* reaction Ru(cymene)(chd)* → Ru(cyclo[CH2CHCHCHCHCH])(cymene)* + H* on Ru(0001) precovered with 5.7 NH per nm², 1.59 nm² cell, chd: 1,3-cyclohexadiene, cymene: p-cymene: harmonic transition-state theory on optB88-vdW//rev-vdW-DF2 (remark: the same calculation in rev-vdW-DF2 missed its lab check on clean surfaces' barriers; any barrier to entering the layer is left out; may be too fast, as any rise to the separated fragments isn't counted) log10 of the reaction probability per collision from the gas (300 °C, if the layer doesn't block it) -1.6
* the reaction Si2H6* → 2 SiH3* on Mo(110) precovered with 4.5 N(CH3)2 per nm², 1.12 nm² cell: harmonic transition-state theory on RPBE//rev-vdW-DF2 (remark: only an estimate, as no saddle converged) log10 of the reaction probability per collision from the gas (300 °C, if the layer doesn't block it) -24.3